First-principles data

ErFe2B2(100) slab (I4/mmm), 3.6 Å thick film | DFT-PBEsol | nearest-neighbor distance averaged over all atoms 1.991 Å | z_max − z_min of the slab's atomic positions 2.793 Å | min. internuclear distance 1.695 Å
LaYO3 (P-6m2), As_O defect, sublattice concentration 1/18 | DFT-PBEsol | substitution energy 7.21 eV
Co6Ge2Si (P-62m) | optPBE-vdW | E_f -0.13 eV/atom
TiSb (P2_13) | MS-PBEl | density of states N(E) averaged over approximately EF ± 0.4 eV 0.569 states/eV per atom
ZrTiCu2Si4 (P4mm), neutral Cu-on-Zr antisite, 32-atom cell | DFT-HSE06 | density of states N(E) averaged over approximately EF ± 0.4 eV 0.276 states/eV per atom
Pt5P2(001) slab (C2/c), 11.0 Å thick film | DFT-PBEsol | surface energy σ 1.82 J/m2
Ti3PtC2 (P6_3/mmc), neutral V_C defect, 48-atom supercell, elemental reference states | MACE-MPA-0 (machine-learned potential) | E_f 2.07 eV
Ba3InSe4Cl (I4/mcm), neutral V_Ba defect (14-fold site), 36 atoms/cell | DFT-PBEsol (remark: doubtful: the moment doesn't fit the electron count, so bands are partly filled on this k-mesh) | total spin moment per cell 0.643 μB | largest on-site spin moment 0.047 μB
AgSn5 (Cmmm), (010) surface, 22.0 Å film | DFT (LDA) (remark: doubtful) | density of states N(E) averaged over approximately EF ± 0.2 eV 0.453 states/eV per atom
BeCdSe2 (I-42d) | DFT-HSE06 | E_f -0.81 eV/atom
In2AsBi (I-42d) | PBEsol+D3 (remark: doubtful: it includes the strain energy of another functional's geometry) | E_f -0.05 eV/atom
LaRh2Zn5 (Immm) | HSEsol | computed E_gap 0.00 eV
In5Ga2P2As5 (Cm), Ge_P defect (next to 1 Ga and 3 In), sublattice concentration 1/6 | DFT-r2SCAN | a 7.274 Å | b lattice parameter 4.198 Å | c-axis length 24.18 Å | ⟨d⟩ from the doped site to its 4 NNs 2.541 Å | per-atom volume change ΔV/V0 0.634 %
TaSn3S6Se2, neutral V_Sn defect (next to 6 S) in a sheet, 36-atom supercell, elemental reference states | r2SCAN+SOC (remark: doubtful: it includes the strain energy of another functional's geometry) | E_f 3.03 eV
WV3Se8 (Cm), atomically thin sheet, 1L nanosheet | HSE06+D3(BJ) (remark: doubtful: it includes the strain energy of another functional's geometry) | E_f -0.61 eV/atom
Ba3CaZn4Sn4 (C2/m) | DFT-PBEsol (remark: doubtful: the cell and its end members may not have kept one structure) | enthalpy of mixing ΔH_mix from the P63mc end members CaZnSn and BaZnSn 23.26 meV atom⁻¹